TaCl4 adsorbed on Si-terminated TaSi2(10-12); rev-vdW-DF2 (remark: some starts fell apart, so it may be short-lived); nearest surface Si distance from adsorbate Ta 2.52 angstrom; minimum Ta(ads)-Ta(surf) bond distance 3.04 angstrom; nearest surface Si distance from adsorbate Cl 2.23 angstrom; nearest surface Ta distance from adsorbate Cl 2.62 angstrom; maximum Ta–Cl bond distance in the adsorbate 2.82 angstrom